When the reaction MoH2Cp2* + O* → MoH2(cyclo[CCHCHCHCH])(Cp)* + OH* on Mo(110) is calculated with r²SCAN+rVV10//rev-vdW-DF2 (remark: the same calculation in rev-vdW-DF2 missed its lab check; an adsorbate's ring lies on the surface, and has nearly left its metal), the activation energy relative to the separately adsorbed reactants is 1.65 eV.

When gaseous WO2(NMe2)2 (name: bis(dimethylamido)dioxotungsten) is calculated with binary-encounter-Bethe (BEB) theory on G0W0 levels//ωB97X-D3(BJ) (remark: not checked against measurements), the electron-impact ionization rate constant (Maxwellian EEDF, T_e = 2 eV) is 5.7e-16 m³/s, the electron-impact ionization rate constant (Maxwellian EEDF, T_e = 3 eV) is 4.6e-15 m³/s, the electron-impact ionization rate constant (Maxwellian EEDF, T_e = 5 eV) is 3e-14 m³/s and the electron-impact ionization rate constant (Maxwellian EEDF, T_e = 10 eV) is 1.6e-13 m³/s.